crystal; symmetry; case; method; remark; result; lab value
MoPd4 intermetallic; I4/m; biaxially strained by +3% in the (001) plane, cell otherwise fixed; GGA-PBEsol; -; frequency of the lowest Γ-point optical mode (negative values denote imaginary frequencies) 128.8 cm-1; -
barium ruthenium antimonide BaRuSb; P4/nmm; -; AM05; -; frequency of the lowest Γ-point optical mode (negative values denote imaginary frequencies) 77.84 cm-1; -
BaSrMg2SiGe; Imm2; -; SCAN; -; electronic DOS in a window of about ±0.4 eV centered on the Fermi energy 0.099 states/eV per atom; -
selenium (Se); Cmcm; -; PET-OMat-S+D3(BJ) (machine-learned potential); without LO-TO splitting; highest optical phonon frequency at Γ 362 cm-1; Se (trigonal, P3121): highest zone-centre phonon 237 cm⁻¹ (A1 Raman)
palladium platinum germanide PdPt7Ge2; Cm; -; SCAN+rVV10; doubtful; electronic DOS in a window of about ±0.2 eV centered on the Fermi energy 0.487 states/eV per atom; -
lanthanum gold aluminum silicide LaAuAlSi2; I4mm; -; r²SCAN; -; electrical resistivity at 300 K 26.9 uOhm cm; -
Zn2SeTe; P3m1; -; SG4; without LO-TO splitting; highest optical phonon frequency at Γ 227 cm-1; -
Cd4SSe2Te; I-42m; -; Stillinger-Weber (force field); -; compression modulus 52 GPa; -
Ga2TeS; R3m; at 1 GPa; r²SCAN+D3(BJ); -; "cell length a 3.829 Å; unit cell dimension c 23.66 Å; ρ 4.961 g/cm^3; mean nearest-neighbor separation 2.452 Å; min. S–1NN distance 2.406 Å; longest S bond length in the first coordination shell 2.406 Å"; -
vanadium diselenide (VSe2); P42/mnm; -; PBEsol+SOC; -; magnetic moment per atom 0.08 Bohr magnetons per atom; -
NbIrAgPt intermetallic; Pmmm; constrained to the NbIrRhPt lattice; HSE; -; "electronic DOS in a window of about ±0.2 eV centered on the Fermi energy 0.723 states/eV per atom; mean Fermi speed 3.954 10⁵ m/s"; -
ScNbRuFe intermetallic; F-43m; -; GGA-PBEsol; -; frequency of the lowest Γ-point optical mode (negative values denote imaginary frequencies) 202.3 cm-1; -